DFT results

When monoclinic In3TeSe3 (space group C2/m, No. 12) is calculated with DFT-HSE06, the calculated smallest valence-to-conduction band separation at the same k-point is 1.05 eV.
We ran DFT-HSE06 on Y4Al4O11 (space group P1) and found that its calculated smallest valence-to-conduction band separation at the same k-point is 3.01 eV and its calculated band gap in the presence of spin-orbit coupling is 2.77 eV.
When triclinic ruthenium molybdenum selenide RuMo2Se4 (space group P-1, No. 2) is calculated with DFT-HSE06, the calculated smallest valence-to-conduction band separation at the same k-point is 0.86 eV. In the lab, RuMo2Se4 (Chevrel phase, R-3) shows a band gap of 1.3 eV.
We ran r²SCANh on tetragonal hafnium titanium oxide Hf2TiO6 (space group P4_2/mnm, No. 136) and found that its calculated smallest valence-to-conduction band separation at the same k-point is 4.05 eV, its calculated band gap in the presence of spin-orbit coupling is 4.01 eV, its mass per unit volume is 7.87 g cm⁻³ and its E_compound − E_competing phases is 51 meV atom⁻¹.